Computed values

planar-constrained hexagonal h-Al0.67Sc0.33N with 16.7% of the cations replaced by La, clamped to the wurtzite phase's (0001) plane at 0% biaxial strain, one quasi-random Al24Sc16La8N48 cell
functional: r²SCAN+rVV10
effective coordination number of Al: 3.5
mean bond length of aluminum atoms: 1.883 Å
effective coordination number of Sc: 4.2
mean bond length of scandium atoms: 2.091 Å
effective coordination number of La: 4.1
mean bond length of lanthanum atoms: 2.339 Å

quartz (silica) [P3221], B_Si-Sn_Si complex, charge -1, atom: Sn with 4 O at 1.89 to 1.95 Å, part of the defect
functional: PBEsol ΔSCF on r²SCAN geometries
remark: such values missed their lab check, which had only other elements
Sn 3d binding energy minus that of tin substituting for silicon in charge state 0: -1.17 eV

platinum silicide (PtSi) [Pnma], freestanding [100]-oriented nanowire, 0.74 nm in diameter,, 16 atoms per repeat, as Pt8Si8
functional: r2SCAN meta-GGA
N_broken/N_bulk for bonds no longer than 2.9 Å in the ideal cut: 28 %
undercoordinated atom fraction (as cut, before relaxation): 75 %

Lu3Cu4Ge4 [Immm], r2SCAN structure, axes a < b < c
functional: HSE06 hybrid DFT
a-axis ρ₀λ figure of merit in the constant-mean-free-path approximation: 21.8 ×10⁻¹⁶ Ω m²
ρλ along the b axis at constant λ: 31.9 ×10⁻¹⁶ Ω m²
(ρ₀λ)_c, constant mean free path: 44.3 ×10⁻¹⁶ Ω m²
ρλ (constant λ, from direction-averaged σ): 30.1 ×10⁻¹⁶ Ω m²

gas-phase dissociation 1-C4H8 → CH3CH2CHCH + H, parent molecule: 1-butene
functional: ωB97M-V//ωB97X-D3(BJ)
remark: not checked against measurements
energy required to break the bond at T = 0 K: 4.73 eV

the aqueous cleavage of the Si-N bond of SiF3-NHSiH3 (a cluster model of silicon nitride) by HF2⁻, no further explicit waters, etchant at 1 mol/L, associative path
functional: ωB97M-V/SMD//B3LYP-D4
remark: this method missed its lab check; no saddle was found, so a constrained structure stands in for it; with so few waters the separated reactants lie too high, so the etchant seems too reactive
ΔG‡ for Si-N bond cleavage via TS3 measured from the separated reactants at 25 °C: -70.1 kJ mol⁻¹

hydroxylated monoclinic HfO2(-111), with 2.3 terminal OH and 2.3 bridging OH per nm², N atom (in C6H18HfN3O3; bonded to 2 C and Hf) of the adsorbed product of the step O-Hf(NMe2)3* + O3 → O-Hf(NMe2)2(NMeCH2-OOOH)* (earlier: Hf(NMe2)4 binds at O-H and loses NMe2 as HNMe2), coverage 0.76 per nm²
functional: HSE06 ΔSCF on r²SCAN+rVV10 geometries
remark: not checked against measurements; the product may have lower forms
N 1s XPS peak shift in binding energy, with N bonded to 2 C and one Hf in vapor-phase Hf(NMe2)4 set to zero: -0.58 eV

breaking of the Ge–H bond in GeH3-H by aqueous OH⁻, 3 further explicit waters, etchant at 1 mol/L, associative path
functional: PBE0-D3(BJ)/SMD//B3LYP-D4
remark: this method missed its lab check; no saddle was found, so a constrained structure stands in for it
Gibbs energy of the Ge–H cleavage transition state (TS2) at 25 °C measured from the reactants at infinite separation: 119.1 kJ mol⁻¹